DFT results

gurimite (Ba₃V₂O₈) / G₀W₀@r²SCAN / offset of the lowest direct bandgap above the fundamental bandgap in one-shot GW before excitonic corrections 0.19 eV
phoenicochroite (Pb₂CrO₅) / G₀W₀@r²SCAN / offset of the lowest direct bandgap above the fundamental bandgap in one-shot GW before excitonic corrections 0.23 eV
BaBeSiO₄ (P6₃) / G₀W₀@r²SCAN / offset of the lowest direct bandgap above the fundamental bandgap in one-shot GW before excitonic corrections 0.13 eV
SrCaSiO₄ (P2₁/c) / G₀W₀@r²SCAN / offset of the lowest direct bandgap above the fundamental bandgap in one-shot GW before excitonic corrections 0.00 eV